First-principles data

At the PBEsol level, V$_{5}$Ir$_{4}$Pd (space group P4/mmm, no. 123) shows a mean atomic volume of 13.5 Å³ per atom.
At the HSE06+D3 level, SnPt$_{4}$S$_{3}$Se$_{7}$ (space group P3m1, no. 156) (-2.25% biaxial strain parallel to (0001), zero out-of-plane strain) shows an average nearest-neighbor distance of 2.471 Å, a shortest Sn nearest-neighbour distance of 2.634 Å and a largest Sn–ligand distance in the first coordination shell of 2.645 Å.
According to MACE-MPA-0 (machine-learned potential), VMn2GaO6 (space group R3) (+1.6% biaxial strain in the (0001) plane) has an E(ε) − E(0) of 4.856 meV atom⁻¹ and an average in-plane stress (tensile positive) of 4.386 GPa.
At the PET-MAD-S 1.6 (machine-learned potential) level, Be$_{2}$Hf (space group P6/mmm, no. 191) (+1.5% [11$\bar{2}$0] uniaxial strain) shows a lowest Γ-point phonon frequency excluding acoustic modes (imaginary reported as negative) of 380.4 cm^-1.